DFT results

A C atom (in C7H9MgO3; bonded to O and 3 C) of the adsorbed product of the step O-Mg(EtCp)* + O3 → O-Mg(EtCpO3)* (earlier: Mg(EtCp)2 binds at O-H and loses EtCp as EtCpH) on α-cristobalite SiO2(101) with 4.9 Q³ silanols/nm² (surface coverage 0.61 nm⁻²) was studied in PBEsol ΔSCF on r2SCAN+rVV10 geometries (remark: not checked against measurements; the product may have lower forms), where its core-level C 1s binding-energy shift (relative to C bonded to 3 C and Mg in gaseous Mg(EtCp)2) equals 1.39 eV.

A C atom (bonded to N and 3 C; one of 2 alike) of intact adsorbed Mo(NtBu)2(NMe2)2 on clean (111) surface of copper (surface coverage 0.67 nm⁻²) was studied in RPBE ΔSCF on r2SCAN+rVV10 geometries (remark: not checked against measurements), where its core-level C 1s binding-energy shift (relative to C bonded to N and 3 C in gaseous Mo(NtBu)2(NMe2)2, after adding the adsorbate-free surface's work function) equals -0.07 eV.

A C atom (in C6H18N3Zr; bonded to 3 H and N; one of 6 alike) of the adsorbed product of the step O-H* + Zr(NMe2)4 → O-Zr(NMe2)3* + HNMe2 on HfO2 (amorphous, 6.7 surface OH per nm²) (surface coverage 0.84 nm⁻²) was studied in HSE06 ΔSCF on r2SCAN+rVV10 geometries (remark: not checked against measurements; one small patch, and a learned potential made the glass; the product may have lower forms), where its C 1s BE shift relative to the average over 8 C atoms with 3 H and one N neighbor in free Zr(NMe2)4 molecules equals -1.25 eV.

A C atom (bonded to 2 H, C and Al, and to Ga of the surface) of intact adsorbed AlEt3 on bare GaAs(110) (coverage 0.74 per nm²) was studied in PBEsol ΔSCF on r2SCAN+rVV10 geometries (remark: not checked against measurements; partly dissociated, with a bond stretched by over 18%), where its C 1s BE shift from C bound to 2 H, C and Al in gas-phase TEAl equals -0.34 eV.